With r²SCAN0, we obtain for InAlPAs (P3m1) a theoretical band gap of 2.6 eV.